First-principles data

KH3N3C3O3Cl (No. 160) was studied in DFT (r2SCAN), where its cell volume per atom equals 16.0 Å³ per atom. Within PET-OMat-S (machine-learned potential), aluminum telluride (AlTe) (No. 225) is found to have a cell volume per atom of 25.1 Å³ per atom. Ti3TaIn2 intermetallic (No. 123) (at 10 GPa) was studied in hybrid DFT (HSE06), where its lowest optical phonon frequency at Γ (imaginary shown as negative) equals 108.3 1/cm. ordered Mg0.5Zn0.5KHF2 (No. 139) was studied in DFT (r2SCAN), where its formation energy from the elements equals -2.25 eV/atom. Within LC-ωPBE, ZnMoO4 (P2/c) (-1.5% uniaxial strain along [001]) is found to have a lowest optical phonon frequency at Γ (imaginary shown as negative) of 86.25 1/cm. EuLaPd2Sb2 (P-3m1) was studied in DFT (PBEsol), where its cell volume per atom equals 24.4 Å³ per atom. magnesium molybdenum oxide (MgMoO4) (No. 88) was studied in DFT (PBEsol), where its C33 equals 126.6 GPa, its C44 equals 13.16 GPa, its Voigt-Reuss-Hill Poisson ratio ν_VRH equals 0.433, its longitudinal sound speed in the polycrystalline material equals 5.074 km s⁻¹, its polycrystalline transverse sound velocity equals 1.744 km s⁻¹ and its elastic Debye temperature θ_D equals 266.9 K. V2SiO5 (No. 141) (-3% strain applied along the [001] axis) was studied in DFT (r2SCAN), where its magnetization M equals 0.50 μ_B/atom. SrPd2Pt2Ag intermetallic (No. 44) was studied in DFT (r2SCAN), where its cell volume per atom equals 18.5 Å³ per atom. SrZn2InSi (C2) was studied in DFT (r2SCAN), where its N(E) within ~0.4 eV of E_F equals 0.218 states/eV per atom and its highest Γ-point phonon frequency of the simulation cell equals 316.9 1/cm. ordered In0.4Al0.6As (No. 160) was studied in PET-OMat-S (machine-learned potential) (remark: without LO-TO splitting), where its ω_max(Γ) equals 361 1/cm. TiNb2Sn (Ama2) was studied in vdW-DF3-opt1, where its N(E) within ~0.2 eV of E_F equals 1.549 states/eV per atom. Within hybrid DFT (HSE06), cadmium mercury zinc selenide (Cd2HgZn3Se6) (No. 156) (same cell size and shape as Cd2HgZn3S6) is found to have a calculated lowest direct bandgap of 1.567 eV. Within DFT (LDA), ZnGeO3 (Amm2) (+1% uniaxial strain along [010]) is found to have an E(ε) − E(0) of 0.904 meV atom⁻¹ and a longitudinal stress in uniaxial tension (+) or compression (−) of 2.129 GPa. Cu2PtNiAl2 intermetallic (No. 99) was studied in r²SCAN+SOC, where its N(E) within ~0.2 eV of E_F equals 0.383 states/eV per atom. Within DFT (r2SCAN), InAlBP3 (No. 8) (same cell size and shape as InAlBAs3) (remark: doubtful: the result may have an error that comes from the set-up or the analysis) is found to have an average distance from the P site to its first coordination shell of 2.286 Å. Within hybrid DFT (HSE06), W8Hg intermetallic (No. 139) (+1.2% strain applied along the [001] axis) is found to have a cell volume per atom of 16.4 Å³ per atom. Tl2In3P3S3 (Pm) was studied in TASK, where its calculated lowest direct bandgap equals 1.253 eV. Within PBEsol+D3(BJ), zinc-blende GaN (+2.4% biaxial (110) strain at constant perpendicular cell length) is found to have a total (electronic + ionic) dielectric constant of 11.1. When unstrained GaN (zincblende, F-43m) is measured, the static permittivity is 9.4 (300 K). lanthanum oxide (La2O3) (No. 62) was studied in r²SCAN+D3(BJ)-ATM, where its calculated lowest direct bandgap equals 3.139 eV. As measured, La2O3 (C-form, Ia-3) has an optical gap of 5.6 eV (film, onset of strong absorption, UV absorption edge). Nb2MoRu intermetallic (No. 225) was studied in DFT (r2SCAN), where its incompressibility equals 242 GPa. Ti3Al5 intermetallic (No. 42) was studied in MACE-MPA-0 (machine-learned potential), where its incompressibility equals 114 GPa. CaPS2Br (No. 12) was studied in DD-RSH-CAM, where its calculated electronic band gap equals 1.48 eV. strontium scandium bismuth oxide (Sr2ScBiO6) (No. 148) was studied in r²SCAN+D3(BJ)-ATM, where its calculated lowest direct bandgap equals 2.766 eV. Within hybrid DFT (HSE06), C40 VSi2 (P6422) (remark: without LO-TO splitting) is found to have an ω_max(Γ) of 449 1/cm. Within DFT (PBEsol), Au4Al3 intermetallic (No. 71) (same cell size and shape as Pd4Al3) is found to have a lowest optical phonon frequency at Γ (imaginary shown as negative) of 51.88 1/cm. Within DFT (PBEsol), ordered Sn0.1Ge0.3Si0.6 (No. 119) is found to have an elastic Debye temperature θ_D of 437.1 K. Within DFT (r2SCAN), kesterite Cu2ZnGeTe4 (+1% biaxial (110) strain at constant perpendicular cell length) is found to have a lowest optical phonon frequency at Γ (imaginary shown as negative) of 57.71 1/cm. Ir2FeNi intermetallic (No. 119) was studied in PBEsol+SOC, where its N(E) within ~0.2 eV of E_F equals 1.276 states/eV per atom, its maximum site-projected spin moment equals 2.476 μ_B and its magnitude of the largest atomic orbital magnetic moment equals 0.143 μ_B. VCoGa2 (P4/mmm) was studied in DFT (PBEsol), where its elastic Debye temperature θ_D equals 440.5 K. ZnGa2SiAs4 (No. 121) (ε_biax = -1% in the (100) plane) was studied in HISS, where its lowest optical phonon frequency at Γ (imaginary shown as negative) equals 87.27 1/cm. Within TASK, rhombohedral V2O3 is found to have a magnetization M of 0.80 μ_B/atom.